Calculated properties

1. amorphous form of Ga2O3, O atom (bonded to 3 Ga; 2.98 Å from the defect) at an O vacancy (charge 0; the missing O was bonded to 4 Ga; nearest metals Ga at 1.5 Å, Ga at 1.8 Å, Ga at 2.3 Å, Ga at 2.3 Å and Ga at 3.4 Å): r²SCAN (remark: such values missed their lab check; a learned potential made the glass) nuclear quadrupole coupling constant C_Q of ¹⁷O 5.48 MHz, η (EFG) 0.20
2. the aqueous oxidation of the Ge-H bond of Ge(GeH3)2(OH)-H (a cluster model of germanium) by HO2⁻, 3 further explicit waters, etchant at 1 mol/L, one-step oxidation: LC-ωPBE-D3(BJ)/SMD//B3LYP-D4 (remark: this method missed its lab check) G_rel of the reactant complex (RC) at 25 °C, with the infinitely separated reactants set to zero 12.3 kJ mol⁻¹, G(TS) − G(separated reactants) at 25 °C for the step that forms Ge–O and H–O, breaks Ge–H and O–O and transfers 2 H 152.5 kJ mol⁻¹, Gibbs free energy of the product complex relative to the separated reactants at 25 °C -362.6 kJ mol⁻¹
3. m-phase ZrO2 (P21/c), uncompensated V_O site fraction 3.12%, Zr32O62 supercell in its lowest-energy orientation, clamped to the 0% biaxially strained (001) plane of the polar phase: r2SCAN+rVV10 (remark: not checked against measurements) mean static dielectric constant at fixed strain 20.2, zero-frequency out-of-plane permittivity, strain-clamped, with the long axis along the film normal and an in-plane twofold axis 16.6, mean optical dielectric constant 5.52, smallest eigenvalue of the static εr tensor at zero strain change 16.4, intermediate principal clamped static permittivity ε^S 21.7, highest principal component of the static clamped-strain permittivity 22.6
4. Hf0.5Zr0.5O2 (Pca2₁), film constrained in plane to the (111) net of the polar phase, biaxially strained by 0%, own lowest-energy orientation, alloy modeled by one Hf16Zr16O64 SQS: r2SCAN+rVV10 average Bader charge per Hf atom 2.73 e, average Bader charge per Zr atom 2.69 e, average Bader charge per O atom -1.36 e
5. RuO(C6H6)* dissociation to Ru(C6H6)* + O* at the (10-15) surface of ruthenium: harmonic transition-state theory on r2SCAN+rVV10//rev-vdW-DF2 (remark: the same calculation in rev-vdW-DF2 missed its lab check on barriers; a bond is so stretched that an adsorbate may be little more than its pieces; the barrier may be too low, as DFT didn't follow the whole path) log₁₀ of the forward rate constant kf (s⁻¹) at 200 °C 10.0, log₁₀ of the forward rate constant kf (s⁻¹) at 300 °C 10.6, log₁₀ of the forward rate constant kf (s⁻¹) at 400 °C 11.0
6. gaseous ZnCl(OEt), name: chloro(ethoxo)zinc: ωB97X-D3(BJ) zero-point energy 1.944 eV
7. alpha-alumina in R-3c, Ca_{Al}, charge state -1: r²SCAN (remark: such values missed their lab check) O 1s ΔBE (initial state, defective minus perfect crystal, 3-atom average at 2.1 Å from the defect center) -1.19 eV, O 1s ΔBE (initial state, defective minus perfect crystal, 3-atom average at 2.3 Å from the defect center) -1.00 eV, O 1s ΔBE (initial state, defective minus perfect crystal, 2-atom average at 3.2 Å from the defect center) -0.32 eV, O 1s ΔBE (initial state, defective minus perfect crystal, 2-atom average at 4.2 Å from the defect center) -0.63 eV
8. β-Si3N4(0001) surface terminated with 6.0 OH nm⁻² and 6.0 NH nm⁻², reaction O-H* + Ru(PhEt)(Et-chd) → O-Ru(Et-chd)(PhEt·H)* (Ru(PhEt)(Et-chd) = (1-ethyl-1,4-cyclohexadiene)(ethylbenzene)ruthenium), lateral cell area: 1.50 nm²: optB88-vdW//r2SCAN+rVV10 (remark: not checked against measurements; the slab has a lower form) reaction energy from the separated reactants to the adsorbed products -0.43 eV